With PBE0-D3(BJ)/SMD//B3LYP-D4, we obtain for rupture of the Si–O linkage of Si(OH)₃-OSi(OH)₃ (a molecular model of SiO₂) on attack by HF together with CH3COOH in water (reactants plus 3 explicit H2O, preformed etchant complex conc. 1 M, associative mechanism, alt. to lowest path found) (remark: this method missed its lab check) a Δ‡G at 25 °C (greatest increase from the reactants or any preceding local minimum) of 48.6 kJ mol⁻¹.
Calculations on the O vacancy (V_O) in hexagonal lanthanum oxide (lowest-energy structure taken separately for each charge) with DD-r2SCAN (remark: not checked against measurements) yield a V_rel (q = +2, EF = VBM) of 3.1 Å³, a relaxation volume in charge state +2 with the Fermi level at the conduction band minimum of 4.0 Å³, a dE_f/dε_∥ ((001) biaxial strain, tension positive, charge state +2, EF = E_VBM) of 33 meV/% and a ∂E_form/∂ε for [100] uniaxial loading with free lateral relaxation, tensile strain positive, charge +2, Fermi energy at the VBM of 6 meV/%.
Calculations on the ligand transfer F* + NbCl5 → Cl* + NbFCl4, which hands Cl to a top Al atom (originally bonded to 3 O and 3 F) on (0001) surface of fluorinated α-Al₂O₃, 15.3 F atoms/nm² (1.37 nm² supercell) with HSE06-D3(BJ)//r2SCAN+rVV10 (remark: r2SCAN+rVV10 missed its lab check on barriers; a surface atom is also pulled from its site; the products lie above the transition state; the saddle covers only part of the step) yield an intrinsic activation energy (relative to the adsorbed reactant) of 2.09 eV and an energy of the transition state relative to the isolated reactants of 1.53 eV.
Calculations on the reaction O-WF5* + SiH4 → O-WHF4* + SiH3F (ligand swap with a co-reactant; following O-H* + WF6 → O-WF5* + HF; the grafted W is bonded to one O of the surface) on α-cristobalite SiO₂(101) with 4.9 single Si-OH groups per nm² (1.63 nm² supercell) with transition-state theory on rev-vdW-DF2//r2SCAN+rVV10 (remark: not checked against measurements) yield a log10 of the reaction rate per free site in s⁻¹ from the gas at 1 Torr and 100 °C of -10.6, a log10 of the reaction rate per free site in s⁻¹ from the gas at 1 Torr and 200 °C of -8.0, a log10 of the reaction rate per free site in s⁻¹ from the gas at 1 Torr and 300 °C of -6.3, a log10 of the reaction rate per free site in s⁻¹ from the gas at 1 Torr and 400 °C of -5.1, a log10[k(100 °C)/s⁻¹], starting from the adsorbed state of -4.0 and a log10[k(200 °C)/s⁻¹], starting from the adsorbed state of -1.0.